At the transition-state theory on r²SCAN+rVV10 (no better than guessing on published processes) level, the initial uptake of (2,4-dimethylpentadienyl)(ethylcyclopentadienyl)ruthenium with no inhibitor on bare Co(0001) versus amorphous SiO2 with 4.1 OH per nm² (precursor at 10 Pa) (remark: this method missed its lab check on sticking probabilities; first steps on ideal surfaces, not a film's selectivity; one patch of a glass that a learned potential made; the slab has a lower form; this approach missed its lab check on selectivity; uptake on SiO2 is rough) shows a log10[uptake rate on Co(0001) / uptake rate on SiO₂] at 250 °C of 7.1 and a log10[uptake rate on Co(0001) / uptake rate on SiO₂] at 350 °C of 5.7.